Computed values

Calculations on CaCe₂ThN₄ (I4/mmm) with r2SCAN yield a ρ of 7.59 g cm⁻³, an energy above the convex hull of competing phases of 34 meV atom⁻¹, a cohesive energy of the solid of 6.03 eV atom⁻¹ and a N(EF) of 0.68 per eV per atom.
In the lab, TiSe2 (P-3m1) shows a density of 5.26 g/cm³ (hexagonal) and a cohesive energy of 4.49 eV per atom (heats of formation). Calculations on 1T-TiSe₂ with r²SCAN+rVV10 yield a ρ of 5.17 g cm⁻³, an energy above the convex hull of competing phases of -41 meV atom⁻¹, a cohesive energy of the solid of 4.74 eV atom⁻¹ and a N(EF) of 0.18 per eV per atom.
Measurements on P2H (phase not stated) find a density of 1.83 g/cm³ (292 K). With optB88-vdW, we obtain for P₂H (C2/m) a ρ of 2.04 g cm⁻³ and an energy above the convex hull of competing phases of 14 meV atom⁻¹.
Calculations on kesterite Cu₂BeSnSe₄ with r²SCAN+rVV10 yield a ρ of 5.57 g cm⁻³, an energy above the convex hull of competing phases of 19 meV atom⁻¹ and a cohesive energy of the solid of 3.78 eV atom⁻¹.
In the lab, K2MnF6 (Fm-3m) shows a density of 2.891 g/cm³ (cubic, K2PtCl6 type, X-ray diffraction). Calculations on cubic K₂MnF₆ with r2SCAN yield a ρ of 3.07 g cm⁻³, an energy above the convex hull of competing phases of -57 meV atom⁻¹ and a cohesive energy of the solid of 4.14 eV atom⁻¹.
With r²SCAN+rVV10, we obtain for Li₂Tl₂GeTe₄ (Fmm2) a ρ of 6.37 g cm⁻³, an energy above the convex hull of competing phases of 20 meV atom⁻¹ and a cohesive energy of the solid of 2.97 eV atom⁻¹.
With r²SCAN+rVV10, we obtain for Cs4Sb2O5 (Cm) a ρ of 4.90 g cm⁻³, an energy above the convex hull of competing phases of 11 meV atom⁻¹ and a cohesive energy of the solid of 3.78 eV atom⁻¹.
Calculations on ScHfN₂ (I4₁/amd) with r2SCAN yield a ρ of 9.14 g cm⁻³, an energy above the convex hull of competing phases of -7 meV atom⁻¹, a cohesive energy of the solid of 7.11 eV atom⁻¹ and a N(EF) of 0.22 per eV per atom.
With r2SCAN, we obtain for antiperovskite Mn3SnN (Pm-3m) a ρ of 7.24 g cm⁻³, an energy above the convex hull of competing phases of -8 meV atom⁻¹, a cohesive energy of the solid of 3.88 eV atom⁻¹ and a N(EF) of 0.32 per eV per atom.
With PBEsol, we obtain for SrNi₂As₂ (I4/mmm) a ρ of 6.88 g cm⁻³, an energy above the convex hull of competing phases of -17 meV atom⁻¹ and a N(EF) of 0.51 per eV per atom.
Calculations on YRu₂CP (Cmcm) with r2SCAN yield a ρ of 7.62 g cm⁻³, an energy above the convex hull of competing phases of -32 meV atom⁻¹, a cohesive energy of the solid of 6.33 eV atom⁻¹ and a N(EF) of 0.31 per eV per atom.
Calculations on ZnN₄H₈Cl₂ (C2/m) with r²SCAN+rVV10 yield a ρ of 2.42 g cm⁻³, an energy above the convex hull of competing phases of 150 meV atom⁻¹ and a cohesive energy of the solid of 3.30 eV atom⁻¹.
Calculations on Rb₂Tl₂V₂O₇ (P3̄m1) with r²SCAN+U yield a ρ of 5.40 g cm⁻³ and an energy above the convex hull of competing phases of -28 meV atom⁻¹.
With r²SCAN+rVV10, we obtain for Sr₃AlO₄F (I4/mcm) a ρ of 4.93 g cm⁻³, an energy above the convex hull of competing phases of -32 meV atom⁻¹ and a cohesive energy of the solid of 5.84 eV atom⁻¹.
When PbTe (Fm-3m) is measured, the density is 8.16 g/cm³ (altaite, 293 K). Calculations on rock-salt PbTe (Fm-3m) with optB86b-vdW yield a ρ of 8.08 g cm⁻³ and an energy above the convex hull of competing phases of -231 meV atom⁻¹.
With r²SCAN+U, we obtain for Li₃FeV₄O₁₂ (C2) a ρ of 3.42 g cm⁻³ and an energy above the convex hull of competing phases of 42 meV atom⁻¹.